Simulation summary

## single gas-phase pair of neutral S and In atoms, head-on impact, CM-frame energies, lowest electronic state obtained
scalar-relativistic CCSD(T) results
remark: not checked against measurements
distance of closest approach (at 1000 eV): 0.567 Å
distance of closest approach (at 3000 eV): 0.3843 Å

## an isolated pair of neutral He and Mo atoms, lowest electronic state found, head-on collision, by centre-of-mass energy
scalar-relativistic LDA results
remark: not checked against measurements
distance of closest approach (at 1000 eV): 0.2623 Å
distance of closest approach (at 3000 eV): 0.1476 Å

## single gas-phase pair of neutral C and Hg atoms, head-on impact, CM-frame energies, lowest electronic state obtained
scalar-relativistic LDA results
remark: not checked against measurements
distance of closest approach (at 1000 eV): 0.4564 Å
distance of closest approach (at 3000 eV): 0.3027 Å

## single gas-phase pair of neutral K and Ru atoms, head-on impact, CM-frame energies, lowest electronic state obtained
scalar-relativistic ωB97M-V results
remark: not checked against measurements
distance of closest approach (at 1000 eV): 0.571 Å
distance of closest approach (at 3000 eV): 0.3905 Å

## single gas-phase pair of neutral Ne and Ga atoms, head-on impact, CM-frame energies, lowest electronic state obtained
scalar-relativistic r2SCAN results
remark: not checked against measurements
distance of closest approach (at 1000 eV): 0.4238 Å
distance of closest approach (at 3000 eV): 0.2781 Å

## an isolated pair of neutral Ne and Cs atoms, lowest electronic state found, head-on collision, by centre-of-mass energy
scalar-relativistic r2SCAN results
remark: not checked against measurements
distance of closest approach (at 1000 eV): 0.510 Å

## an isolated pair of neutral N and Ne atoms, lowest electronic state found, head-on collision, by centre-of-mass energy
scalar-relativistic MP2 results
remark: not checked against measurements
distance of closest approach (at 1000 eV): 0.2641 Å
distance of closest approach (at 3000 eV): 0.1447 Å

## single gas-phase pair of neutral Br and In atoms, head-on impact, CM-frame energies, lowest electronic state obtained
scalar-relativistic r2SCAN results
remark: not checked against measurements
distance of closest approach (at 1 eV): 1.880 Å
distance of closest approach (at 3 eV): 1.810 Å
distance of closest approach (at 10 eV): 1.651 Å
distance of closest approach (at 30 eV): 1.432 Å
distance of closest approach (at 100 eV): 1.151 Å
distance of closest approach (at 300 eV): 0.912 Å

## single gas-phase pair of neutral Se and Pt atoms, head-on impact, CM-frame energies, lowest electronic state obtained
scalar-relativistic Hartree-Fock results
remark: not checked against measurements
distance of closest approach (at 300 eV): 0.930 Å
distance of closest approach (at 1000 eV): 0.687 Å
distance of closest approach (at 3000 eV): 0.507 Å

## single gas-phase pair of neutral V and Y atoms, head-on impact, CM-frame energies, lowest electronic state obtained
scalar-relativistic CCSD(T) results
remark: not checked against measurements; less sure, as one determinant describes the pair poorly
distance of closest approach (at 1 eV): 1.833 Å
distance of closest approach (at 3 eV): 1.698 Å

## an isolated pair of neutral Pd and Xe atoms, lowest electronic state found, head-on collision, by centre-of-mass energy
scalar-relativistic r2SCAN results
remark: not checked against measurements
distance of closest approach (at 1000 eV): 0.724 Å
distance of closest approach (at 3000 eV): 0.523 Å

## single gas-phase pair of neutral Ar and Se atoms, head-on impact, CM-frame energies, lowest electronic state obtained
scalar-relativistic CCSD(T) results
remark: not checked against measurements
distance of closest approach (at 1 eV): 2.454 Å
distance of closest approach (at 3 eV): 1.912 Å
distance of closest approach (at 10 eV): 1.586 Å
distance of closest approach (at 30 eV): 1.322 Å
distance of closest approach (at 100 eV): 1.036 Å
distance of closest approach (at 300 eV): 0.765 Å

## single gas-phase pair of neutral Sr and Re atoms, head-on impact, CM-frame energies, lowest electronic state obtained
scalar-relativistic Hartree-Fock results
remark: not checked against measurements
distance of closest approach (at 300 eV): 0.948 Å
distance of closest approach (at 1000 eV): 0.700 Å
distance of closest approach (at 3000 eV): 0.515 Å

## single gas-phase pair of neutral Sr and Lu atoms, head-on impact, CM-frame energies, lowest electronic state obtained
scalar-relativistic CCSD(T) results
remark: not checked against measurements; less sure, as one determinant describes the pair poorly
distance of closest approach (at 1 eV): 2.643 Å
distance of closest approach (at 3 eV): 2.270 Å
distance of closest approach (at 3000 eV): 0.508 Å

## an isolated pair of neutral He and Ag atoms, lowest electronic state found, head-on collision, by centre-of-mass energy
scalar-relativistic CCSD(T) results
remark: not checked against measurements
distance of closest approach (at 1 eV): 1.746 Å
distance of closest approach (at 3 eV): 1.417 Å
distance of closest approach (at 10 eV): 1.126 Å
distance of closest approach (at 30 eV): 0.883 Å
distance of closest approach (at 100 eV): 0.632 Å
distance of closest approach (at 300 eV): 0.4437 Å

## single gas-phase pair of neutral N and Si atoms, head-on impact, CM-frame energies, lowest electronic state obtained
scalar-relativistic r2SCAN results
remark: not checked against measurements
distance of closest approach (at 1 eV): 1.222 Å
distance of closest approach (at 3 eV): 1.182 Å
distance of closest approach (at 10 eV): 1.087 Å
distance of closest approach (at 30 eV): 0.939 Å
distance of closest approach (at 100 eV): 0.699 Å
distance of closest approach (at 300 eV): 0.4824 Å